According to RPBE, Ca3Rh4Ga4 (I-43m, No. 217) (compare: mixture) has a volume V from the Hammer–Hansen–Nørskov functional (RPBE) of 21.03 A^3/atom and a RPBE formation energy of -0.651 eV/atom.